ordered Ta0.5Nb0.5N (P-6, #174) by SevenNet-0 (machine-learned potential) → atomic volume 12 Å^3/atom
IrPd3Si4 (P4mm, #99) by WC → calculated Eg 0.0 eV
SrCd4S5 (R-3m, #166) by PBEsol → lattice constant a 3.921 Å, length of lattice vector c 47.26 Å, density 5.524 g/cc, mean NN distance 2.737 Å, minimum first-shell distance around S 2.706 Å, longest S–X distance (X = first-shell neighbor) 2.904 Å
MgZn2O3 (Cmc21), +0.8% uniaxial strain along [010] by PBE → atomic volume 12 Å^3/atom
LiAlO2 (lithium aluminate) (P4mm, #99), constrained to the LiGaO2 lattice by rev-vdW-DF2 → mean NN distance 1.896 Å, avg. NN distance at the Al site (4 neighbors) 1.896 Å
Ag2PbSnSe4 (I-4, #82) by PBE+D3(BJ) (remark: without LO-TO splitting) → top zone-centre optical mode 210 1/cm
Ni2CuSn (Amm2, #38), shear strain of +3.38% between the [010] and [001] directions by r2SCAN → near-Fermi-level density of states (DOS, window half-width ≈ 0.2 eV) 0.571 states/eV per atom, ΔE vs. the undeformed cell 2.435 meV atom⁻¹, shear stress τ 1.862 GPa
ordered ZrS0.25Se1.75, ultrathin sheet by PBE → mean NN distance 2.667 Å, geometric thickness (center to center of the outermost atoms) 3.228 Å, lattice constant a 3.787 Å, cell length b 13.10 Å, avg. NN distance at the Zr site (6 neighbors) 2.688 Å